ωB97M-V/SMD//B3LYP-D4 gives the Si-N bond-breaking step in wet etching of SiCN (modeled by the SiF₃-N(CH₃)₂ cluster) by liquid water (+3 explicit H2O, pure H2O, associative) (remark: this method missed its lab check; the change with temperature is unreliable; ωB97M-V's Si-N barriers are far below those from measured etch rates) a Δ‡G at 80 °C (greatest increase from the reactants or any preceding local minimum) of 46.9 kJ/mol, a log10 of the per-bond transition state theory rate in s⁻¹ at 80 °C in pure H2O of 5.9, a Δ‡G at 160 °C (greatest increase from the reactants or any preceding local minimum) of 58.8 kJ/mol and a log10 of the per-bond transition state theory rate in s⁻¹ at 160 °C in pure H2O of 5.9.
HISS gives O_i defect in amorphous In-Ga oxide, cation ratio In:Ga = 1:1 (averaged over sites) (remark: a learned potential made the glass; not checked against measurements; it may sooner change its charge at most sites; a lower hop is often missed) a lowest single-hop barrier (charge 0, the O-O bond passes to another pair of O) of 1.52 eV.
G0W0@ωB97X-D3(BJ)//ωB97X-D3(BJ) gives gaseous Ti(NEtMe)3 (name: tris(ethylmethylamido)titanium) (remark: not checked against measurements) a binding energy of the occupied level numbered 19 from the HOMO, degenerate sets counted once of 19.0 eV, a binding energy of the occupied level numbered 20 from the HOMO, degenerate sets counted once of 21.2 eV, a binding energy of the occupied level numbered 21 from the HOMO, degenerate sets counted once of 23.7 eV and a binding energy of the occupied level numbered 22 from the HOMO, degenerate sets counted once of 26.8 eV.
DFT (r2SCAN) gives NbAl3 [I4/mmm] (D022 structure, in shear on (010) along [100], other stresses relaxed) a ρv² of the slowest elastic wave under 24.5% shear strain of 12.8 GPa.
ωB97M-V/SMD//B3LYP-D4 with no outer waters and a literature proton hydration energy gives H⁺ release from aqueous [Pt(C₂H₄NO₂)(H₂O)₂]⁺ to form dissolved [Pt(C₂H₄NO₂)(OH)(H₂O)] (ligand, in any protonation state: glycinate) (remark: this method missed its lab check; the method's mean absolute error on like measurements is 4.1 log units) an acid dissociation constant (pKa) at 25 °C of 2.2 and a standard reaction free energy ΔG° at 25 °C of 12.4 kJ/mol.
HSE06 on r2SCAN geometries gives an O atom (bonded to 2 In and 1 Ga; 2.63 Å from the defect) at an O vacancy holding one H (charge +1; as H on metal; the missing O was bonded to 3 In and 1 Zn; nearest metals In at 2.0 Å, Zn at 2.3 Å, In at 2.4 Å, In at 2.5 Å and Zn at 2.8 Å) in a-InGaZnO (In:Ga:Zn = 2:1:3) (remark: such values missed their lab check; a learned potential made the glass) a ¹⁷O quadrupole coupling constant (C_Q) of 4.71 MHz.
PBEsol ΔSCF on r2SCAN+rVV10 geometries gives a surface Hf atom (bonded to 4 O, and to N of the adsorbate; 0.8 Å below the adsorbate-free surface's top heavy atom) beside intact adsorbed HfCp(NMe2)3 on clean m-HfO₂(001) (θ = 0.95 nm⁻²) (remark: its lab check passed, but had no case like this; the surface is metastable, as it has a lower form; partly dissociated, with a bond stretched by over 18%; its calibration, in a metal, may not carry over; a bond of the surface opens; less sure, as electrons probably drifted into a level that the hole pulls down; less sure for a transition metal in a compound) a BE(Hf 4f7/2) relative to E_vac of the surface prior to adsorption (single-line experimental calibration) of 21.67 eV.
HISS predicts that a pair made of a substitutional C impurity and Fe in an interstitial position in Si (net spin moment: 3 μB for charge +1, 2 μB for charge 0, metastable defect configuration for charge 0) (remark: the pair isn't bound at some charges; such values missed their lab check) has a Franck-Condon photoionization energy for electron release from charge 0 of 0.10 eV, a vertical luminescence energy for valence-band hole capture, initial defect charge 0 of 1.32 eV and a vertical valence-band-to-defect transition energy, initial charge +1 of 1.41 eV.
RPBE on r2SCAN+rVV10 geometries gives the NiAl/Zn₀.₆₇Mg₀.₃₃O/NiAl stack in short circuit ((0001)-oriented wurtzite film, Ni-terminated (001) electrodes) (8 cation layers thick, ordered alloy with zigzag minority-cation chains, CsCl-type NiAl strained to match the film, abrupt interfaces, single domain) (remark: not checked against measurements; a band edge is near the Fermi level in r2SCAN+rVV10, so carriers may spill into the film) an out-of-plane electric field E_film (negative if opposed to the polarization P) of 2.3 MV/cm.
r2SCAN with semicore states predicts that an In atom (bonded to 5 O at 2.06 to 2.34 Å) in indium gallium oxide (amorphous, 1 In per 2 Ga) (non-defective cell, melt-quench realization 5) (remark: such values missed their lab check, which had only other elements; a learned potential made the glass) has an indium-115 quadrupolar coupling C_Q of -162 MHz.
LAK on r2SCAN geometries gives a Zn atom (bonded to 4 O; 3.73 Å from the defect) at interstitial H (charge +1; as a hydroxyl; nearest metals Zn at 2.4 Å, In at 2.5 Å, Zn at 2.5 Å, In at 2.9 Å and Zn at 3.1 Å) in indium zinc oxide (amorphous, 2 In per 1 Zn) (remark: such values missed their lab check; a learned potential made the glass) a ⁶⁷Zn NMR quadrupolar coupling parameter C_Q of 16.9 MHz.
DFT (PBEsol) gives α-In₂Se₃-type GaInSe₂Te monolayer, atomic planes Se/Ga/Te/In/Se from bottom to top (relative to the polar form with its fourfold metal at the bottom, polarity-reversed form, own relaxed lattice) (remark: not checked against measurements; rough, as the gap is nearly or fully closed; the gap closes away from the polar form, so it's sensitive to the k-mesh) a relative energy with respect to the polar structure of 200.39 meV per 5-atom cell.
r2SCAN with HSE06 band edges gives interstitial Ni in α-quartz GeO2 [P3121] (remark: a lower state may be missing; less sure for a partly filled d or f shell; a charge may not be stable; the host's gap may be too narrow) a charge-state transition level (0/−) referenced to the VBM of 5.42 eV and a charge-state transition level (0/−) under the CBM of 0.06 eV.
HSE06 ΔSCF on r2SCAN+rVV10 geometries gives an O atom (in C6H15O6Si; bonded to 2 O) of the adsorbed product of the step O-Si(OEt)3* + O3 → O-Si(OEt)2(OCHMe-OOOH)* (earlier: Si(OEt)4 binds at O-H and loses OEt as EtOH) on α-cristobalite SiO₂ (101) with silanol number αOH = 4.9 nm⁻² (single silanols) (θ = 0.61 nm⁻²) (remark: its lab check passed, but had no case like this; the product may have lower forms; less sure, as electrons probably drifted into a level that the hole pulls down) a BE(O 1s) relative to E_vac of the surface prior to adsorption (single-line experimental calibration) of 541.15 eV and an O 1s CLS relative to the substrate component of 3.20 eV.
RPBE on r2SCAN geometries predicts that Ge diffusion via vacancies in Ti₂AlN [P6₃/mmc, #194] (substitutional on the Al site, paired with V_Al) (remark: the same calculation in r2SCAN missed its lab check; diffusion in real samples may be far faster) has an activation energy of diffusion with equilibrium vacancies, referenced to bulk Al of 3.50 eV.
rev-vdW-DF2 gives the band of the bend of OH bonded to two Al (the highest in wavenumber of 3 such; 3 modes per cell) at the reacting site before the step O-H* + Si(nPr)Cl3 → O-Si(nPr)Cl2* + HCl on hydroxylated α-Al₂O₃(0001) with a bridging OH density of 15.3 nm⁻² (in-plane cell area of 1.4 nm²) (remark: not checked against measurements) an infrared intensity per cell for polarization perpendicular to the surface of 25 km/mol.